DFT results

| Crystal | Space group | Case | Theory | Result |
|---|---|---|---|---|
| Cs2RbVCl6 | P-1 | - | r²SCAN+U | ρ 3.11 g/cm^3; E_compound − E_competing phases 9 meV per atom |
| Ba2Ca2P2Te | R-3m | - | r²SCAN+rVV10 | average volume per atom 34.0 Å³/atom |
| Ca4F30Sb2Zr3 | C2/m | - | PBE0 | magnetic moment 0.00 μB/atom |
| Ag2Cl6Ni | C2/m | - | r²SCAN+rVV10 | formation energy from the elements -0.73 eV/atom |
| Ag2Br6Ti | P-31m | start: r²SCAN | GW (G0W0@r²SCAN) | theoretical E_g 1.73 eV |
| Ba2NbO6Tl | Fm-3m | - | HSE06 hybrid DFT | theoretical E_g 3.82 eV |
| Tl2TiF6 | P-3m1 | - | r²SCAN+rVV10 | magnetic moment 0.00 μB/atom |
| Mn2(BF4)F3 | C2 | - | r²SCAN+U | theoretical E_g 4.50 eV |
| AlNaS2 | I-42d | - | HSE06 hybrid DFT | theoretical direct band gap 4.80 eV |
| F6MoW | P2/c | - | r²SCAN+U | ρ 5.75 g/cm^3; E_compound − E_competing phases -17 meV per atom |
| BrFeO | Pmmn | - | r2SCAN meta-GGA | ρ 4.54 g/cm^3; E_compound − E_competing phases 12 meV per atom; atomisation energy per atom 4.18 eV/atom |
| CsF6FePd | F-43m | - | r²SCAN+U | formation energy from the elements -2.32 eV/atom |
| FNTa | P21/c | - | r2SCAN meta-GGA | formation energy from the elements -1.97 eV/atom |
| KScSe4Sr2 | Cmmm | gap: HSE06 | the Bethe-Salpeter equation (on r²SCAN's bands) | S_1 exciton binding energy (BSE) 0.281 eV; energy separation from S_1 to the first bright excitonic state 0.000 meV; total oscillator strength f_tot of the first bright exciton 0.16 per nm³; first bright exciton's oscillator strength in its most strongly absorbed polarisation 0.5 per nm³ |
| HgKSbSr | F-43m | - | r²SCAN+rVV10 | ρ 5.76 g/cm^3; E_compound − E_competing phases 9 meV per atom; atomisation energy per atom 2.37 eV/atom |
| Al4InP5 | C2 | - | r²SCANh | theoretical E_g 2.36 eV |
| AsPtSc | F-43m | - | r2SCAN meta-GGA | ρ 9.08 g/cm^3; E_compound − E_competing phases 16 meV per atom; atomisation energy per atom 5.45 eV/atom; D(E_F) 0.00 per eV per atom |
| K3NbO2S2 | Fmm2 | - | HSEsol | formation energy from the elements -1.84 eV/atom |
| As2SSe | P1 | - | rev-vdW-DF2 | formation energy from the elements -0.07 eV/atom |
| F6FeMn2 | P42/mnm | - | r²SCAN+U | average volume per atom 12.9 Å³/atom |
| RbSn2 | P63/mmc | - | r2SCAN meta-GGA | average volume per atom 39.0 Å³/atom |
| Sr3CaHfO6 | R-3c | - | r2SCAN meta-GGA | ρ 5.75 g/cm^3; E_compound − E_competing phases 43 meV per atom; atomisation energy per atom 6.09 eV/atom |
| Li4Sn | R-3m | - | r2SCAN meta-GGA | formation energy from the elements -0.37 eV/atom |
| ClCrNiS2 | Pnma | - | r2SCAN meta-GGA | maximum local moment m_max 2.64 μ_B; saturation magnetisation μ_0M_s 0.13 T; ferromagnetic stabilization energy relative to the lowest competing magnetic order -42 meV per magnetic atom |